Q: What does MACE-MPA-0 (machine-learned potential) give for a neutral Pd-on-Ag antisite in Zr4PdAg (space group P4/mmm) (24-atom cell, from the pure elements)?
A: The formation energy is -1.07 eV.

Task: estimate the DFT (PBEsol) result for a neutral tungsten vacancy (next to 8 W) in TiTa2W5 (space group No. 139) (32 atoms per supercell).
Answer: density of states within about 0.4 eV of the Fermi level 0.868 states/eV per atom

Task: estimate the r2SCAN meta-GGA result for silver at the tantalum position in tantalum disilicide (TaSi2) (space group No. 151) (1 in every 9 substituted).
Answer: substitution energy 4.17 eV

Q: What does vdW-DF-cx give for the (110) facet of BaMg3 (space group No. 225) (5.5-Å-thick slab) (remark: doubtful)?
A: The density of states within about 0.2 eV of the Fermi level is 1.007 states/eV per atom.

Q: What does MS0 give for YZrAs (space group No. 129)?
A: The theoretical band gap is 0.00 eV.

Q: What does PET-MAD-S 1.6 (machine-learned potential) give for Hg2Al3GaSe4 (space group No. 8)?
A: The formation energy is -0.60 eV/atom.

Task: estimate the HISS result for a 2D form of Hf2PtSe4Te2 (space group No. 8) (2-layer slab).
Answer: theoretical band gap 0.96 eV

Q: What does r2SCAN meta-GGA give for the (0001) facet of VPd3 (space group No. 194) (8.8-Å-thick slab)?
A: The magnetic moment is 0.43 μB/atom.

Q: What does HSE06 hybrid DFT give for the (010) facet of Ta2W4Mo (space group No. 8) (11.2-Å-thick slab) (remark: doubtful: it includes the strain energy of another functional's geometry)?
A: The surface energy is 3.44 J/m2.

Task: estimate the DFT (PBEsol) result for the (110) facet of chalcopyrite MgSnSb2 (6.9-Å-thick slab).
Answer: ionization potential 4.81 eV

Q: What does HSE06 hybrid DFT give for neutral zinc on the palladium site in SrPdNiZn (space group No. 160) (32 atoms per supercell)?
A: The density of states within about 0.4 eV of the Fermi level is 0.355 states/eV per atom.

Q: What does DFT (PBEsol) give for germanium at the gold position in L12 AuCu3 (1 in every 8 substituted)?
A: The substitution energy is 0.14 eV.

Task: estimate the r2SCAN+SOC result for BaPtZn (space group P63/mmc).
Answer: density of states within about 0.4 eV of the Fermi level 0.419 states/eV per atom

Task: estimate the TASK result for a 2D form of ordered MoS0.5Se1.5 (space group No. 26) (2-layer slab) (remark: doubtful).
Answer: ionization potential 5.62 eV

Q: What does optPBE-vdW give for MoRu7Co2 (space group Cm)?
A: The density of states within about 0.4 eV of the Fermi level is 1.072 states/eV per atom.

Q: What does DFT (PBEsol) give for titanium at the hafnium position in ScHfPt4Al2 (space group No. 187) (1 in every 4 substituted)?
A: The density of states within about 0.4 eV of the Fermi level is 0.505 states/eV per atom.